DFT results

compound; space group; functional; remark; enthalpy of mixing ΔH_mix from the P312 end members RbHgBiBr6 and RbHgBiCl6 [meV atom⁻¹]
RbHgBiBr5Cl; No. 1; LAK; doubtful: it includes the strain energy of another functional's geometry; -2.428
RbHgBiBrCl5; No. 1; LAK; doubtful: it includes the strain energy of another functional's geometry; -3.859
RbHgBiBr3Cl3; No. 1; LAK; doubtful: it includes the strain energy of another functional's geometry; -7.117